DFT results

1. P42/nmc ZrO2(101) on P-3m1 HfS2(0001): r²SCAN+rVV10 with HSE06 band edges valence-band offset (ZrO₂ minus HfS₂) -0.769 eV, conduction-band offset (ZrO₂ minus HfS₂) 3.08 eV
2. film of F4̄3m GaP(100) on P4/nmm WO₃(001): r²SCAN+rVV10 with HSE06 band edges valence-band offset (GaP minus WO₃) 1.70 eV, conduction-band offset (GaP minus WO₃) 2.24 eV
3. film of C2/c LuNbO₄(010) on Fm3̄m PbF₂(111): r²SCAN+rVV10 with HSE06 band edges valence-band offset (LuNbO₄ minus PbF₂) 0.350 eV, conduction-band offset (LuNbO₄ minus PbF₂) 0.125 eV
4. Fm-3m Ba2MgWO6(100) on Pm-3m BaSnO3(100): r²SCAN+rVV10 with HSE06 band edges valence-band offset (Ba₂MgWO₆ minus BaSnO₃) -0.201 eV, conduction-band offset (Ba₂MgWO₆ minus BaSnO₃) 1.50 eV
5. film of I4/mmm CaO₂(001) on Fm3̄m CaSe(100), fit 2: r²SCAN+rVV10 with HSE06 band edges valence-band offset (CaO₂ minus CaSe) -1.54 eV, conduction-band offset (CaO₂ minus CaSe) 0.728 eV
6. film of F4̄3m ZnS(110) on Pm3̄m K₃AuO(110): r²SCAN+rVV10 with HSE06 band edges valence-band offset (ZnS minus K₃AuO) -0.536 eV, conduction-band offset (ZnS minus K₃AuO) 1.46 eV
7. Pnma Ca2Sn(001) on P63mc AlN(11-20), fit 2: r²SCAN+rVV10 with HSE06 band edges valence-band offset (Ca₂Sn minus AlN) 3.54 eV, conduction-band offset (Ca₂Sn minus AlN) -1.72 eV
8. film of C2 BaTi₂O₅(101̄) on Fd3̄m Ge(110): r²SCAN+rVV10 with HSE06 band edges valence-band offset (BaTi₂O₅ minus Ge) -3.17 eV, conduction-band offset (BaTi₂O₅ minus Ge) -0.270 eV
9. film of Pmc2₁ InGaN₂(100) [wurtzite (11-20)] on I4mm BaSrTi₂O₆(110) [perovskite (100)]: r²SCAN+rVV10 with HSE06 band edges valence-band offset (InGaN₂ minus BaSrTi₂O₆) 1.24 eV, conduction-band offset (InGaN₂ minus BaSrTi₂O₆) -0.475 eV
10. film of Pnma GdAlO₃(001) on F4̄3m SiC(110): r²SCAN+rVV10 with HSE06 band edges (remark: 4f levels left out) valence-band offset (GdAlO₃ minus SiC) -3.02 eV, conduction-band offset (GdAlO₃ minus SiC) 1.60 eV
11. film of I4/mmm Sr₄As₂O(001) on Fd3̄m Si(111), fit 2: r²SCAN+rVV10 with HSE06 band edges valence-band offset (Sr₄As₂O minus Si) -0.870 eV, conduction-band offset (Sr₄As₂O minus Si) -0.238 eV
12. film of R3̄m CaCN₂(011̄2) on P6₃/mmc Li₃As(0001): r²SCAN+rVV10 with HSE06 band edges valence-band offset (CaCN₂ minus Li₃As) -2.25 eV, conduction-band offset (CaCN₂ minus Li₃As) 1.52 eV
13. film of P6₃/mmc WS₂(0001) on R3̄m AgScO₂(0001): r²SCAN+rVV10 with HSE06 band edges valence-band offset (WS₂ minus AgScO₂) -0.624 eV, conduction-band offset (WS₂ minus AgScO₂) -2.64 eV
14. film of F4̄3m ZnSe(110) on Fm3̄m SrS(100): r²SCAN+rVV10 with HSE06 band edges valence-band offset (ZnSe minus SrS) -0.144 eV, conduction-band offset (ZnSe minus SrS) -1.22 eV
15. F-43m CdSe(100) on P4/nmm SrTiN2(001): r²SCAN+rVV10 with HSE06 band edges valence-band offset (CdSe minus SrTiN₂) -0.703 eV, conduction-band offset (CdSe minus SrTiN₂) -1.23 eV
16. film of P3̄m1 BaMg₂As₂(0001) on P6₃/mmc SrIn₂P₂(0001): r²SCAN+rVV10 with HSE06 band edges valence-band offset (BaMg₂As₂ minus SrIn₂P₂) -0.943 eV, conduction-band offset (BaMg₂As₂ minus SrIn₂P₂) -0.372 eV
17. Fm-3m NaBr(100) on P63/mmc InGaO3(11-20): r²SCAN+rVV10 with HSE06 band edges valence-band offset (NaBr minus InGaO₃) -0.159 eV, conduction-band offset (NaBr minus InGaO₃) 1.88 eV
18. Pnma MoO3(100) on Pnma YCuS2(100), fit 2: r²SCAN+rVV10 with HSE06 band edges valence-band offset (MoO₃ minus YCuS₂) -2.46 eV, conduction-band offset (MoO₃ minus YCuS₂) -1.91 eV
19. F-43m CdS(110) on Pmc21 AlInN2(100) [wurtzite (11-20)]: r²SCAN+rVV10 with HSE06 band edges valence-band offset (CdS minus AlInN₂) 0.378 eV, conduction-band offset (CdS minus AlInN₂) -0.0265 eV
20. film of F4̄3m BAs(110) on I4̄2m Cu₂CdGeSe₄(001): r²SCAN+rVV10 with HSE06 band edges valence-band offset (BAs minus Cu₂CdGeSe₄) -0.302 eV, conduction-band offset (BAs minus Cu₂CdGeSe₄) 0.625 eV
21. film of R3̄m ScAlCO(011̄2) on P6₃/mmc WSe₂(0001): r²SCAN+rVV10 with HSE06 band edges valence-band offset (ScAlCO minus WSe₂) 1.16 eV, conduction-band offset (ScAlCO minus WSe₂) 0.909 eV
22. Fd-3m Ge(100) on R-3m NaInS2(10-14): r²SCAN+rVV10 with HSE06 band edges valence-band offset (Ge minus NaInS₂) 2.46 eV, conduction-band offset (Ge minus NaInS₂) 0.324 eV
23. film of R3̄c RhF₃(101̄4) on P2/c MgWO₄(110): r²SCAN+rVV10 with HSE06 band edges valence-band offset (RhF₃ minus MgWO₄) 0.412 eV, conduction-band offset (RhF₃ minus MgWO₄) -1.20 eV
24. film of Fdd2 Ba₃P₄(010) on Pmc2₁ AlInN₂(100) [wurtzite (11-20)]: r²SCAN+rVV10 with HSE06 band edges valence-band offset (Ba₃P₄ minus AlInN₂) 1.41 eV, conduction-band offset (Ba₃P₄ minus AlInN₂) -0.0337 eV
25. film of F4̄3m GaSb(111)B on R3̄c Ga₂O₃(0001), fit 2: r²SCAN+rVV10 with HSE06 band edges valence-band offset (GaSb minus Ga₂O₃) 3.24 eV, conduction-band offset (GaSb minus Ga₂O₃) -0.778 eV
26. film of I4₁/amd TiO₂(112) on Pnnm FeP₂(101): r²SCAN+rVV10 with HSE06 band edges valence-band offset (TiO₂ minus FeP₂) -2.23 eV, conduction-band offset (TiO₂ minus FeP₂) -0.248 eV
27. film of P2₁/m HfS₃(001) on Fd3̄m Ca₂Nb₂O₇(110): r²SCAN+rVV10 with HSE06 band edges valence-band offset (HfS₃ minus Ca₂Nb₂O₇) -0.784 eV, conduction-band offset (HfS₃ minus Ca₂Nb₂O₇) -1.77 eV
28. film of Pa3̄ SrN₂O₆(100) on Fd3̄m MgAl₂O₄(100): r²SCAN+rVV10 with HSE06 band edges valence-band offset (SrN₂O₆ minus MgAl₂O₄) -0.326 eV, conduction-band offset (SrN₂O₆ minus MgAl₂O₄) -1.81 eV
29. film of P3̄m1 CaI₂(0001) on Fd3̄m Si(110), fit 2: r²SCAN+rVV10 with HSE06 band edges valence-band offset (CaI₂ minus Si) -1.49 eV, conduction-band offset (CaI₂ minus Si) 1.67 eV
30. film of F4̄3m NbRuSb(110) on Fm3̄m GeTe(100), fit 2: r²SCAN+rVV10 with HSE06 band edges valence-band offset (NbRuSb minus GeTe) -0.793 eV, conduction-band offset (NbRuSb minus GeTe) -0.0808 eV
31. film of Fm3̄m LiBr(100) on Fm3̄m SrSe(100): r²SCAN+rVV10 with HSE06 band edges valence-band offset (LiBr minus SrSe) -1.98 eV, conduction-band offset (LiBr minus SrSe) 1.22 eV
32. film of P31c Si₃N₄(101̄0) on Pnma YScO₃(001): r²SCAN+rVV10 with HSE06 band edges valence-band offset (Si₃N₄ minus YScO₃) 1.83 eV, conduction-band offset (Si₃N₄ minus YScO₃) 1.67 eV